Simulation summary

r2SCAN-L run on K2AgIrH6 in P-3m1 finished: conduction-band effective mass = 0.67 m_e
PBEsol run on BaSrMgAs₂ in Cmc2₁, no. 36 finished: conduction-band effective mass = 0.32 m_e
optPBE-vdW run on KLa₂FeO₆ in R-3, no. 148 finished: conduction-band effective mass = 1.91 m_e
r2SCAN run on Ag₄Cd₂Si₂Se₇S in Pm, no. 6 finished: conduction-band effective mass = 0.14 m_e
M11-L run on MgB₂GeN₄ in I-42m, no. 121 finished: conduction-band effective mass = 0.65 m_e
PBEsol run on AgAlSnTe₄ in I-4, no. 82 finished: conduction-band effective mass = 0.32 m_e
PBEsol+D3(BJ) run on Li2GaBS4 in I-4 finished: conduction-band effective mass = 0.46 m_e
HSE06 run on Ag₂HgGeSe₂Te₂ in Fmm2, no. 42 (remark: doubtful: the gap is so narrow that the bands may be inverted) finished: conduction-band effective mass = 0.05 m_e